Calculated properties

According to r²SCAN, monoclinic Ag3(O2)F2 (C2/m) has a rigidity modulus of 10.5 GPa, a modulus of elasticity in tension of 29.9 GPa, a Poisson ratio of 0.42, a density ρ of 6.89 g/cm^3, a bulk modulus of elasticity of 48.9 GPa and an A^U of 3.8.
According to r²SCAN, hexagonal Y10IrAl3 (P6_3/mmc) has a distance between the nearest yttrium and iridium atoms of 2.79 Å and a distance between the nearest yttrium and aluminum atoms of 3.06 Å.
According to r²SCAN, rhombohedral Ra2CdB6O12 (R-3) has a calculated energy band gap of 4.94 eV.
At the HSE level, monoclinic K2YAcTe4 (P2/m) shows a calculated min. direct gap of 2.21 eV, a calculated band gap including spin-orbit coupling of 1.88 eV and a calculated smallest direct gap including spin–orbit coupling (SOC) of 1.90 eV.
According to r2SCAN+U shifted to the HSE06 gap, rhombohedral Sr4CoRe2O12 (R-3m) has a refractive index for 589 nm light polarised normal to the c axis of 2.65 and a n_c(589 nm) of 2.61.
At the r²SCAN level, orthorhombic ZrAuZnGa (Pmmm) shows a PDOS(E_F) of zirconium 4d orbitals per eV per atom of Zr of 1.04, a PDOS(E_F) of gold 5d orbitals per eV per atom of Au of 0.15, a PDOS(E_F) of zinc 3d orbitals per eV per atom of Zn of 0.010, a PDOS(E_F) of gallium 4s orbitals per eV per atom of Ga of 0.011 and a PDOS(E_F) of gallium 4p orbitals per eV per atom of Ga of 0.25.
At the HSE level, C12H11N5O2S (Pc) shows a calculated min. direct gap of 2.55 eV and a calculated band gap including spin-orbit coupling of 2.55 eV.
According to HSE, tetragonal ordered Cs0.5K0.5LiTe (P4mm) has a calculated energy band gap of 2.99 eV.
According to r2SCAN with spin–orbit coupling, monoclinic C16H14BrNO2 (P2_1) has a valence-band spin-splitting energy of 0.00 meV and an energy separation of the spin-split conduction bands of 0.00 meV.
According to r²SCAN, trigonal Ba7Nb4MoO20 (P3m1) has an electric field gradient (EFG) V_zz at molybdenum nuclei of 1.07 ×10²¹ V/m², an asymmetry parameter of the electric field gradient at Mo of 0.00, a magnitude of e²qQ/h at the Mo site of 0.569 MHz and a highest NQR transition frequency for Mo of 0.171 MHz.
At the r²SCAN level, antiperovskite Ni3CdN shows a 11 component of the elastic stiffness tensor in Voigt notation of 322 GPa, a 12 component of the elastic stiffness tensor in Voigt notation of 144 GPa and a 44 component of the elastic stiffness tensor in Voigt notation of 65.4 GPa.
According to r²SCAN, tetragonal La2Ir3PdSn4 (P-4m2) has an average Bader volume per La atom of 22.5 Å3, an average Bader volume per Ir atom of 26.0 Å3, an average Bader volume per Pd atom of 20.9 Å3 and an average Bader volume per Sn atom of 19.6 Å3.